According to rev-vdW-DF2, the transition state for diffusion of O into the Si-terminated hexagonal MoSi2(10-11) surface (O coverage 5.6 nm⁻² (4 per cell), least strongly bound atom between its lowest-energy surface and subsurface (depth ≤ 2.15 Å) sites, others stay on the surface) (remark: rough, as the saddle is mainly a motion of other atoms; the saddle leads to a state with a displaced host atom) has a lower frequency of the two O modes orthogonal to the reaction coordinate in a rigid host of 356 cm⁻¹ and an O vib. freq. (fixed host, higher of 2 modes ⊥ to path) of 501 cm⁻¹.
At the rev-vdW-DF2 level, atomic O on the Co/Si-terminated CoSi(100) surface (the most weakly bound atom of an adsorbed layer of 5.1 O atoms/nm² (4 per cell), with the others left on the surface, most stable site) shows a ν_min(O) (lowest of 3 modes, fixed host) of 232 cm⁻¹, a median of the three oxygen vibration frequencies in the rigid-lattice approximation of 470 cm⁻¹ and a highest of the three vibrational frequencies of O (host atoms fixed) of 668 cm⁻¹.
According to rev-vdW-DF2, O at a subsurface interstitial site of the Ni/Si-terminated NiSi(010) surface (b shortest, c longest (b < a < c), O layer of 5.2 nm⁻², 3 per cell, least tightly bound atom in the most stable site between 2.15 and 4.3 Å below the surface, with the others still on the surface) (remark: metastable, as a structure with a displaced host atom lies lower) has a ν_min(O) (lowest of 3 modes, fixed host) of 245 cm⁻¹, a median of the three oxygen vibration frequencies in the rigid-lattice approximation of 369 cm⁻¹ and a highest of the three vibrational frequencies of O (host atoms fixed) of 555 cm⁻¹.
According to r2SCAN, an extra O atom in amorphous Pd80Si20 (in one cell, at the most stable site, with nearby atoms Si 1.66, Pd 2.29, Pd 2.38, Pd 2.39 Å away) (remark: a learned potential made the glass) has an oxygen vibrational wavenumber in the fixed host (lowest of three modes) of 173 cm⁻¹, an O local vibrational mode (LVM) frequency (middle of three, fixed host) of 236 cm⁻¹ and a highest of the three O vibrational frequencies with host atoms fixed of 612 cm⁻¹.
According to r2SCAN, an added oxygen atom in amorphous W2C (in one simulation cell, at the energetically most favorable site, 2.08, 2.14, 2.14 and 2.15 Å from neighboring W atoms) (remark: a learned potential made the glass) has an oxygen vibrational wavenumber in the fixed host (lowest of three modes) of 448 cm⁻¹, an O local vibrational mode (LVM) frequency (middle of three, fixed host) of 489 cm⁻¹ and a highest of the three O vibrational frequencies with host atoms fixed of 532 cm⁻¹.